T-phase (P42/nmc) ZrO₂ (112) film with 8 layers of metal ions and vacuum on both sides, indexed on a 3.6 × 3.6 × 5.2 Å cell, with 2 × (O replaced by 2 F) on each face per 37 Å² cell by r2SCAN+rVV10 (remark: not checked against measurements) => spacing between cation layers 1 and 2 (counted from the surface, mean of both faces) 1.750 Å, spacing between cation layers 2 and 3 (counted from the surface, mean of both faces) 1.878 Å, spacing between cation layers 3 and 4 (counted from the surface, mean of both faces) 1.817 Å, spacing between cation layers 4 and 5 (counted from the surface, mean of both faces) 1.836 Å
a free-standing (111) film of 5 cation layers cut from polar orthorhombic (Pca21) Hf0.5Zr0.5O2, polar axis c, Hf and Zr in alternate planes, at -1.5% biaxial strain, with 1 × (OH⁻ added on the positive face and H⁺ added on the negative face) per 44 Å² cell by r2SCAN+rVV10 (remark: not checked against measurements) => spacing between cation layers 1 and 2 (counted from the polarization's positive face) 2.994 Å, spacing between cation layers 2 and 3 (counted from the polarization's positive face) 2.979 Å, spacing between cation layers 3 and 4 (counted from the polarization's positive face) 2.991 Å, spacing between cation layers 4 and 5 (counted from the polarization's positive face) 2.977 Å
freestanding (111) membrane of 5 cation layers taken from the rhombohedral R3 polymorph of HfO₂, indexed on a 5.1 × 5.1 × 5.1 Å cell, with 4 H2O taken up on each face per 44 Å² cell, faces named by its polarization as cut by r2SCAN+rVV10 (remark: not checked against measurements; the film left that phase as it relaxed, and what it became depends on the search) => spacing between cation layers 1 and 2 (counted from the polarization's positive face) 3.110 Å, spacing between cation layers 2 and 3 (counted from the polarization's positive face) 3.124 Å, spacing between cation layers 3 and 4 (counted from the polarization's positive face) 3.117 Å, spacing between cation layers 4 and 5 (counted from the polarization's positive face) 3.112 Å